DFT results

Task: estimate the r²SCAN result for orthorhombic ZrSn₂C₃ (Imm2).
Answer: reciprocal of the direction-averaged inverse hole effective mass 0.582 m0

Task: estimate the rVV10 result for orthorhombic Ga₂Te₅ (Cmc2₁) (remark: doubtful).
Answer: reciprocal of the direction-averaged inverse hole effective mass 0.484 m0

Q: What does r²SCAN give for Mg2GeSiSb4 (I-4)?
A: The reciprocal of the direction-averaged inverse hole effective mass is 0.170 m0.

Q: What does PBEsol give for cubic NaAgS (F4̄3m) (remark: doubtful: the gap is so narrow that the bands may be inverted)?
A: The reciprocal of the direction-averaged inverse hole effective mass is 0.159 m0.

Task: estimate the mTASK result for tetragonal MgCdSi₂As₄ (I4̄).
Answer: reciprocal of the direction-averaged inverse hole effective mass 0.300 m0

Task: estimate the r²SCAN result for monoclinic Cd₄S₃Te (Cm) (remark: doubtful).
Answer: reciprocal of the direction-averaged inverse hole effective mass 0.349 m0

Q: What does HSE06 give for rhombohedral La₂AlGaO₆ (R3̄) (remark: doubtful)?
A: The reciprocal of the direction-averaged inverse hole effective mass is 1.562 m0.

Task: estimate the PBEsol result for LaBiGa2O6 (Imm2) (remark: doubtful: two programs disagree under PBEsol).
Answer: reciprocal of the direction-averaged inverse hole effective mass 2.543 m0

Task: estimate the MS-PBEl result for monoclinic CaPb₂MoO₆ (C2/m) (remark: doubtful).
Answer: reciprocal of the direction-averaged inverse hole effective mass 0.792 m0

Task: estimate the r²SCAN result for monoclinic La₄N₂O₃ (C2/m) (remark: doubtful).
Answer: reciprocal of the direction-averaged inverse hole effective mass 1.360 m0

Q: What does LDA give for cubic Sr₃PCl₃ (Pm3̄m)?
A: The reciprocal of the direction-averaged inverse hole effective mass is 0.395 m0.

Task: estimate the LDA result for trigonal TiSi₂C₃ (P3m1) (remark: doubtful).
Answer: reciprocal of the direction-averaged inverse hole effective mass 0.727 m0

Q: What does HSE06 give for trigonal Ga₆As₅N (P31m)?
A: The reciprocal of the direction-averaged inverse hole effective mass is 0.168 m0 and the ΔE_mix vs. P63mc GaN and P63mc GaAs is 93.47 meV atom⁻¹.

Q: What does r2SCAN+D4 give for monoclinic Ba₄AsSbBr₂ (P2/m) (remark: doubtful)?
A: The reciprocal of the direction-averaged inverse hole effective mass is 0.826 m0.

Task: estimate the PBEsol result for CaFeOSe (P21) (remark: doubtful).
Answer: reciprocal of the direction-averaged inverse hole effective mass 3.566 m0

Task: estimate the r2SCAN+rVV10 result for monoclinic Cs₂PbBr₄ (C2/m) (remark: doubtful).
Answer: reciprocal of the direction-averaged inverse hole effective mass 1.745 m0

Task: estimate the r²SCAN result for trigonal RbKAg₂Te₂ (P3̄m1).
Answer: reciprocal of the direction-averaged inverse hole effective mass 0.182 m0

Task: estimate the r²SCAN result for tetragonal YSbV₂O₈ (I4̄m2).
Answer: reciprocal of the direction-averaged inverse hole effective mass 1.650 m0

Q: What does r2SCAN+D3(BJ) give for tetragonal SnSi₅C₆ (P4̄m2) (remark: doubtful)?
A: The reciprocal of the direction-averaged inverse hole effective mass is 0.570 m0.

Task: estimate the MS-PBEl result for rhombohedral SrBi₂Al₂O₇ (R32) (remark: doubtful).
Answer: reciprocal of the direction-averaged inverse hole effective mass 4.759 m0

Task: estimate the PBEsol result for rhombohedral KVCl₆ (R3̄) (remark: doubtful).
Answer: reciprocal of the direction-averaged inverse hole effective mass 1.993 m0

Task: estimate the r2SCAN+D3(BJ) result for CaTc2O8 (P-3m1) (remark: doubtful).
Answer: reciprocal of the direction-averaged inverse hole effective mass 3.192 m0

Task: estimate the MGGAC result for tetragonal Rb₂AuH₅ (I4mm) (remark: doubtful).
Answer: reciprocal of the direction-averaged inverse hole effective mass 2.753 m0

Task: estimate the LDA result for tetragonal NaN₃ (I4/mcm).
Answer: reciprocal of the direction-averaged inverse hole effective mass 1.507 m0